Within HSE06, Rh3Pd (space group P4/mmm) is found to have a calculated band gap E_g of 0.00 eV.
Within MACE-MPA-0+D3(BJ) (machine-learned potential), a substitutional nitrogen impurity at the oxygen site in scandium oxyfluoride (space group Pnma) (1-in-16 replacement) is found to have a substitutional energy of 4.36 eV.